Computed values

- Ti2Ge [P-62m]: PBEsol mean atomic volume 15.9 Å^3/atom